Simulation summary

Ta on Ti's site in TiSi2 (space group Fddd) (with a the shortest axis and c the longest) was studied in RPBE + defect scattering theory (remark: not checked against measurements), where its residual resistivity in the dilute limit (averaged over directions) equals 1.33 μΩ cm per at.%.

Within binary-encounter-Bethe (BEB) theory on Hartree-Fock orbitals with an ωB97M-V threshold, gaseous MoOS (name: oxosulfidomolybdenum) (remark: not checked against measurements; Hartree-Fock's electronic state may differ from DFT's) is found to have a peak total electron-impact ionization cross section of 9.47 Å² and an electron energy at the peak of the ionization cross section of 72 eV.

Within rev-vdW-DF2//r²SCAN+rVV10, tricarbonyl(trimethylenemethane)ruthenium adsorbed on a full inhibitor layer of (3-aminopropyl)triethoxysilane (bound by APTES + H* → SiC7H18NO2* + C2H6O; 1.4 per nm²) on amorphous SiO$_{2}$ with 4.1 OH/nm² (surface cell area 1.45 nm²) (remark: not checked against measurements; one patch of a glass that a learned potential made; the slab has a lower form) is found to have a molecular adsorption energy (negative if bound) of -0.54 eV.

The reaction Ga* + 3 F* + 3 SiI4(g) → Ga vacancy + GaI3(g) + 3 SiFI3(g) at a top Ga atom (originally bonded to 3 F and 2 O) on fluorinated β-Ga$_{2}$O$_{3}$(010) with 11.6 F/nm² (1.37 nm² supercell) was studied in r²SCAN+rVV10 (remark: this method missed its lab check on which materials etch; the surface is metastable, as it has a lower form), where its overall reaction energy per atom removed equals 1.53 eV.

an isolated Mg⁰–Pt⁰ atom pair (lowest-energy state found, μ > 0 for Pt(δ+) polarity) was studied in scalar-relativistic r²SCAN, where its dipole moment (1.2 Å apart) equals -0.56 D, its dipole moment (1.3 Å apart) equals -0.63 D, its dipole moment (1.4 Å apart) equals -1.34 D, its dipole moment (1.5 Å apart) equals -2.20 D, its dipole moment (1.6 Å apart) equals -2.75 D and its dipole moment (1.8 Å apart) equals -3.38 D.

Within GGA-PBEsol, monolayer WSe$_{2}$ with an adsorbed Pd_6 cluster (unreacted with the surface) (remark: the same calculation in r2SCAN+rVV10 missed its lab check) is found to have an energy of the heaped or upright form less the flat-lying form of 0.07 eV.

Tetrakis(dimethylamido)molybdenum adsorbed on a full inhibitor layer of aniline (bound by aniline → C6H6N* + ½ H2; 2.6 per nm²) on pristine Mo(110) (surface cell area 1.54 nm²) was studied in r²SCAN+rVV10, where its shortest distance from the molecule's C to an inhibitor's H equals 2.57 Å, its height of the precursor's Mo above the undisturbed layer's top heavy atom equals 4.5 Å and its net Bader charge of the adsorbed molecule equals 0.11 e.

Within rev-vdW-DF2, the reaction Ru(cyclo[CCHCHCHCHCH])(chd)* → Ru(chd)* + cyclo[CCHCHCHCHCH]* on Ru(0001) precovered with 7.5 CO per nm² (1.59 nm² cell, chd: 1,3-cyclohexadiene) (remark: this method missed its lab check on clean surfaces' barriers) is found to have an activation barrier from the adsorbed reactant of 0.56 eV and a reverse activation barrier from the separately adsorbed products of 0.32 eV.

Within r²SCAN+rVV10 on rescaled r²SCAN geometries, F in an interstitial position in Ni$_{3}$Si (trinickel silicide) (space group Pm$\bar{3}$m, #221) (in 1 bar HF + 1 bar H$_{2}$, provided no compound precipitates) (remark: not checked against measurements) is found to have a log10 of the solubility in F atoms per host atom (100 °C) of -65.2, a log10 of the solubility in F atoms per host atom (400 °C) of -38.2 and a log10 of the solubility in F atoms per host atom (800 °C) of -25.6.

Within r²SCAN+rVV10, the reaction [C2H3O2]H* + Ru(EtCp)2 → [C2H3O2]Ru(EtCp)* + EtCpH (Ru(EtCp)2 = bis(ethylcyclopentadienyl)ruthenium) at a full inhibitor layer of acetic acid (bound by AcOH + OH* → C2H3O2* + H2O; 3.9 per nm²), less one molecule per cell, on amorphous Ta2O5 with 4.7 OH per nm² (1.27 nm² cell) (remark: not checked against measurements; one patch of a glass that a learned potential made; the slab has a lower form) is found to have a reaction energy (from the separated reactants to the adsorbed products) of -0.23 eV and a reaction energy (from the separated reactants to the separated products) of 0.83 eV.

atomic O adsorbed on Ni-terminated δ-Ni2Si(100) (axes b < a < c) was studied in optB88-vdW//rev-vdW-DF2 (remark: the same calculation in rev-vdW-DF2 missed its lab check), where its formation energy (against H2O(g) and H2(g)) equals -0.35 eV.

C on O's site next to C on O's site in bixbyite In2O3 (space group Ia-3) (charge +4, C1 symmetry, local vibrational mode: the 5th highest of 6 found about its light atoms, shared by the defect's C and C) was studied in r²SCAN (remark: its lab check passed, but had no case like this; further local modes may be missing), where its harmonic wavenumber equals 759 cm-1 and its harmonic wavenumber (¹³C in place of ¹²C at both of the defect's C) equals 735 cm-1.

A Ga atom (neighbours O at 1.86, 1.89 and 1.90 Å; nearest metal Ga at 2.65 Å; 1.73 Å from the defect) at an O vacancy holding one H (charge 0; as H on metal; the missing O was bonded to 1 In, 2 Ga and 1 Zn; nearest metals Ga at 1.7 Å, Ga at 1.9 Å, Zn at 1.9 Å, In at 2.6 Å and Ga at 3.2 Å) in a-In–Ga–Zn–O with cation ratio In:Ga:Zn = 1:3:6 was studied in LAK on r²SCAN geometries (remark: a learned potential made the glass; this form is never the stable one in HSE06), where its net s spin on the atom (in its PAW sphere) equals 0.069 electrons, its net p spin on the atom (in its PAW sphere) equals 0.071 electrons and its net d spin on the atom (in its PAW sphere) equals 0.011 electrons.

Within DD-r²SCAN, an O interstitial complexed with H in an interstitial position in monoclinic zirconia (lowest formation energy configuration for each q) (remark: not checked against measurements) is found to have a relaxation volume (charge -1, Fermi level at the valence band top) of 5.7 Å³, a relaxation volume (charge -1, Fermi level at the conduction band bottom) of 5.4 Å³, a slope of the formation energy with tensile biaxial strain in the (001) plane (charge -1, Fermi level at the valence band top) of -1 meV/% and a slope of the formation energy with tensile strain under uniaxial stress along [100] (charge -1, Fermi level at the valence band top) of -14 meV/%.

Within r²SCAN+rVV10//rev-vdW-DF2, Al$_{9}$Co$_{2}$ (space group P2$_{1}$/c, #14) (remark: not checked against measurements) is found to have a harmonic free energy of formation at 200 °C of -0.264 eV/atom, a harmonic free energy of formation at 300 °C of -0.261 eV/atom and a harmonic free energy of formation at 400 °C of -0.257 eV/atom.

AsH$_{3}$/Si(100)-(2×1) with NH$_{2}$ and H on opposite ends of each dimer and every NH$_{2}$ on the same side of the row (undissociated, 0.85 molecules/nm²) was studied in ωB97M-V//r²SCAN+rVV10 (remark: not checked against measurements), where its adsorption energy (negative if bound) equals -0.23 eV.

Within rev-vdW-DF2//r²SCAN+rVV10, the GaN(10$\bar{1}$0) surface carrying 6.1 adsorbed fluorine atoms per nm², with no adsorbates beforehand (0.99 nm² supercell) (remark: a rebuilt layer, which a real surface needn't reach) is found to have a shift of the vacuum level from the unmodified surface (against the potential deep in the slab) of 1.68 eV.

Within r²SCAN+rVV10, an N atom (bonded to 3 C; one of 2 alike) of gaseous tetramethylethylenediamine (tmeda) (molecule in vacuo) is found to have a shortest bond length N-C of 1.45 Å and a longest bond length N-C of 1.46 Å.

Hf$_{2}$Si (dihafnium silicide) (space group I4/mcm, #140) was studied in r²SCAN (remark: not checked against measurements), where its ballistic conductance per area (across the (001) plane) equals 0.505 ×10¹⁵ S/m², its ballistic conductance per area (across the (100) plane) equals 0.272 ×10¹⁵ S/m², its ballistic conductance per area (across the (110) plane) equals 0.268 ×10¹⁵ S/m², its ballistic conductance per area (across the (101) plane) equals 0.445 ×10¹⁵ S/m², its ballistic conductance per area (across the (111) plane) equals 0.406 ×10¹⁵ S/m² and its ballistic conductance per area (mean over all planes) equals 0.368 ×10¹⁵ S/m².

Within ωB97M-V//ωB97X-D3(BJ), the gas-phase dissociative ionization e⁻ + Ni(C2Me2)(CO)2 → Ni(CO)2⁺ + MeC≡CMe + 2 e⁻ (C2Me2: 2-butyne) (remark: not checked against measurements; far from the other functionals) is found to have a thermochemical threshold energy at 0 K of 8.71 eV.

Within a collision-limit estimate on r²SCAN-D4//PBE0-D3(BJ), the gas-phase reaction GeCpMe3 → GeCpMe2 + Me (remark: not checked against measurements) is found to have a log10 of an upper bound on the high-pressure rate constant in s⁻¹ (200 °C) of -14.8, a log10 of an upper bound on the high-pressure rate constant in s⁻¹ (300 °C) of -8.9 and a log10 of an upper bound on the high-pressure rate constant in s⁻¹ (400 °C) of -4.8.

Within LDA, wurtzite GaN with 4.17% Mg and 4.17% Sn on the cation sublattice (stress-free, Ga$_{44}$Mg$_{2}$Sn$_{2}$N$_{48}$ SQS supercell, one configuration) (remark: not checked against measurements) is found to have an electromechanical coupling kt² of 2.1 %.

The band of the symmetric N-H stretch of weakly hydrogen-bonded NH2 bonded to Si (2 modes per cell) at the reacting site after the step N-H* + Si(nPr)Cl3 → N-Si(nPr)Cl2* + HCl on (0001) face of beta-Si$_{3}$N$_{4}$ carrying 6.0 NH$_{2}$ sites and 6.0 NH sites per nm² (1.5 nm² surface cell) was studied in rev-vdW-DF2 (remark: not checked against measurements; the product may have lower forms), where its infrared intensity (per cell, field normal to the surface) equals 9.6 km/mol.

Within rev-vdW-DF2, CH3Cl adsorbed on N/Ti-terminated TiN(100) (remark: this method missed its lab check) is found to have an adsorption energy (negative if bound) of -0.46 eV and a formation energy (against CH4(g), HCl(g) and H2(g)) of 0.38 eV.

Within r²SCAN ΔSCF on r²SCAN+rVV10 geometries, a surface Cu atom (bonded to 9 Cu, and to N of the adsorbate; 0.2 Å above the adsorbate-free surface's top heavy atom) beside intact adsorbed NMe3 on bare Cu(111) surface (1.14 nm⁻² coverage) (remark: its lab check passed, but had no case like this) is found to have a core-level Cu 2p3/2 binding energy (from the Fermi level, calibrated to one measured line) of 932.43 eV, a core-level Cu 2p3/2 binding-energy shift (relative to the substrate's own line) of -0.38 eV, an initial-state part of the Cu 2p3/2 shift (relative to the substrate's own line) of -0.34 eV and a final-state (screening) part of the Cu 2p3/2 shift (relative to the substrate's own line) of -0.04 eV.

Within GGA-PBEsol, the band of the Al-O stretch of OH bonded to two Al (mixed with the motion of the slab's own bonds; 2 modes per cell) at the reacting site after the step O-H* + O-HfCl3* → (O)2HfCl2* + HCl (earlier: HfCl4 binds at O-H and loses Cl as HCl) on OH-terminated α-Al$_{2}$O$_{3}$(0001) with 15.3 bridging OH nm⁻² (1.4 nm² surface cell) (remark: such values missed their lab check in r2SCAN+rVV10; the product may have lower forms; less sure, as it couples to atoms that were held) is found to have a harmonic wavenumber (intensity-weighted mean) of 650 cm-1.

the gas-phase dissociation ZnMe(OH) → Zn(OH) + CH3 was studied in B2GP-PLYP-D3(BJ)//ωB97X-D3(BJ) (remark: not checked against measurements), where its bond dissociation energy at 0 K equals 3.16 eV.

one Cu adatom on 0.25 ML Cl/Rh(111) was studied in GGA-PBEsol (remark: not checked against measurements; the adatom is metastable, as it's lower once it enters or rearranges the surface; it may sink or react before it hops; the added element's arrangement is assumed), where its hopping diffusion barrier in the easiest direction equals 0.397 eV.

AlH(CH$_{3}$)Cl* → AlH(CH$_{3}$)* + Cl* on Al/Co-terminated CoAl(110) was studied in harmonic transition-state theory on rev-vdW-DF2 (remark: this method missed its lab check on barriers), where its log10 of the forward rate constant in s⁻¹ (200 °C) equals 11.9, its log10 of the forward rate constant in s⁻¹ (300 °C) equals 12.0, its log10 of the forward rate constant in s⁻¹ (400 °C) equals 12.0, its log10 of the backward rate constant in s⁻¹ (300 °C, per site at unit coverages) equals 9.0 and its log10 of the reaction probability per collision from the gas (300 °C) equals 0.0.

Within r²SCAN with spin–orbit coupling, AgTe$_{3}$ (space group Im$\bar{3}$m, #229) (r2SCAN-relaxed structure) (remark: without dispersion, so weakly bound layers or chains may lie too far apart; the lattice has imaginary phonons at 295 K in one or more functionals) is found to have a product ρλ of resistivity and mean free path (constant mean free path) of 14.9 ×10⁻¹⁶ Ω m².

Within HSE06 + transition-state theory with a kT/h prefactor, a Si dangling-bond defect (nearest neighbors: two O, one Si) near the Si$_{0.75}$Ge$_{0.25}$(110)/SiO$_{2}$ interface with the Si$_{0.75}$Ge$_{0.25}$ epitaxially strained to Si (1.4 Å into the amorphous SiO2 from interface 1, total charge 0, reaction: Si-H + H′2 → Si-H′ + HH′) (remark: one path at one site in one model; this method missed its lab check) is found to have a log10 of the zero-point-corrected forward rate per second (at 125 °C) of -11.5, a log10 of the zero-point-corrected forward rate per second (at 400 °C) of -1.3, a log10 of the zero-point-corrected reverse rate per second (at 125 °C) of -17.7 and a log10 of the zero-point-corrected reverse rate per second (at 400 °C) of -5.0.

An O atom (bonded to 1 In, 1 Ga and 2 Zn; 3.17 Å from the defect) at interstitial H (charge -1; as H on metal; nearest metals Zn at 1.8 Å, In at 1.8 Å, Ga at 2.6 Å, Zn at 2.9 Å and Zn at 3.0 Å) in a-In–Ga–Zn–O with cation ratio In:Ga:Zn = 1:3:2 was studied in r²SCAN (remark: not checked against measurements; a learned potential made the glass; usually not the lowest form at this charge; without the cell's charged background, about 0.2 eV higher per unit of positive charge; with the core hole its sign may differ), where its initial-state O 1s binding-energy shift (relative to its element's mean in the defect-free film) equals -0.27 eV and its initial-state O 1s binding-energy shift (relative to the same atom without the defect) equals -0.07 eV.